Formula	Space group	Method	Modulus of rigidity (G) [GPa]	Young modulus [GPa]
In2Se2S	I41md	r2SCAN+rVV10	8	20
MnAuS2	P63/mmc, #194	DFT (r2SCAN)	18	49